According to r²SCAN, triclinic Pb6TeSe3Br4 [P1, no. 1] has a hole effective mass (harmonic mean over directions) of 0.410 m0 and a ΔE_mix vs. C2/m Pb3Te2Br2 and C2/m Pb3Se2Br2 of 4.668 meV/atom.
According to PBEsol+D3(BJ), Cu2InAlTe4 [I-4] has a hole effective mass (harmonic mean over directions) of 0.181 m0.
According to MS2, a 2D sheet of trigonal SbTeCl [P3m1, no. 156] (2-layer stack) has a hole effective mass (harmonic mean over directions) of 1.057 m0.
At the mTASK level, KNaSr2Br6 [R3] (remark: doubtful) shows a hole effective mass (harmonic mean over directions) of 1.696 m0.
At the BEEF-vdW level, rhombohedral TaCu3SSe3 [R3m, no. 160] shows a hole effective mass (harmonic mean over directions) of 0.694 m0.
According to HSE06+D3, a 2D sheet of orthorhombic scandium oxide chloride [Pmmn, no. 59] (3-layer stack) (remark: doubtful: two programs disagree under rVV10) has a hole effective mass (harmonic mean over directions) of 0.760 m0.
According to r²SCAN, triclinic CoZn3Te4O12 [P-1, no. 2] (remark: doubtful) has a hole effective mass (harmonic mean over directions) of 6.077 m0.
At the mBJ level, monoclinic V4GaIn3O16 [C2, no. 5] shows a hole effective mass (harmonic mean over directions) of 1.868 m0.